According to DFT-HSE06, CoIr3Sb4Se4 [#146] has a lowest Γ-point phonon frequency excluding acoustic modes (imaginary reported as negative) of 102.4 cm-1.
According to CHGNet 0.3.0+D3(BJ) (machine-learned potential), CdGa4P4Se [#160] (+3.6% shear, axes [1-100] and [11-20]) has an E_strain of 1.126 meV/atom and a σ_shear of 0.447 GPa.
According to DFT-r2SCAN, BCa2Co2Si [#71] (-2% biaxial strain parallel to (100)) has a lowest Γ-point phonon frequency excluding acoustic modes (imaginary reported as negative) of 103.2 cm-1.
According to rVV10, Re2Se3Te [P-6m2] has a V/N of 22.8 Å3/atom.